Computed values

Cl at a vacancy trap on the C sublattice of orthorhombic molybdenum carbide Mo₂C (Pbcn, #60) was studied in RPBE on rescaled r²SCAN geometries (remark: not checked against measurements; the lowest interstitial has a host atom off its site, which may take a high barrier to reach; in the undisturbed crystal it would dissolve less, bind to vacancies more strongly and perhaps move faster), where its base-10 logarithm of the number of vacancies per host atom needed to bind half of the chlorine atoms at 100 °C equals -20.3, its base-10 logarithm of the number of vacancies per host atom needed to bind half of the chlorine atoms at 400 °C equals -11.3 and its base-10 logarithm of the number of vacancies per host atom needed to bind half of the chlorine atoms at 800 °C equals -7.2.
Cl trapped at a vacancy of Pt in PtAl2 (Fm-3m) was studied in PBEsol on rescaled r²SCAN geometries (remark: not checked against measurements; the lowest interstitial has a host atom off its site, which may take a high barrier to reach; in the undisturbed crystal it would dissolve less, bind to vacancies much more strongly and perhaps move faster), where its base-10 logarithm of the number of vacancies per host atom needed to bind half of the chlorine atoms at 100 °C equals -25.9, its base-10 logarithm of the number of vacancies per host atom needed to bind half of the chlorine atoms at 400 °C equals -14.4 and its base-10 logarithm of the number of vacancies per host atom needed to bind half of the chlorine atoms at 800 °C equals -9.1.
Within r²SCAN, Cl at a vacancy trap on the N sublattice of hexagonal tantalum nitride TaN (P6̄m2, #187) (remark: not checked against measurements; the small cell strains the interstitial, raising its energy) is found to have a base-10 logarithm of the number of vacancies per host atom needed to bind half of the chlorine atoms at 100 °C of -115.1, a base-10 logarithm of the number of vacancies per host atom needed to bind half of the chlorine atoms at 400 °C of -63.6 and a base-10 logarithm of the number of vacancies per host atom needed to bind half of the chlorine atoms at 800 °C of -39.7.
Cl trapped at a vacancy of O in IrO2 (P42/mnm) was studied in r²SCAN+rVV10 on rescaled r²SCAN geometries (remark: not checked against measurements), where its base-10 logarithm of the number of vacancies per host atom needed to bind half of the chlorine atoms at 100 °C equals -89.8, its base-10 logarithm of the number of vacancies per host atom needed to bind half of the chlorine atoms at 400 °C equals -49.6 and its base-10 logarithm of the number of vacancies per host atom needed to bind half of the chlorine atoms at 800 °C equals -30.9.
Cl at a vacancy trap on the Si sublattice of orthorhombic rhodium silicide RhSi (Pnma, #62) was studied in PBEsol on rescaled r²SCAN geometries (remark: not checked against measurements), where its base-10 logarithm of the number of vacancies per host atom needed to bind half of the chlorine atoms at 100 °C equals -68.6, its base-10 logarithm of the number of vacancies per host atom needed to bind half of the chlorine atoms at 400 °C equals -38.2 and its base-10 logarithm of the number of vacancies per host atom needed to bind half of the chlorine atoms at 800 °C equals -24.1.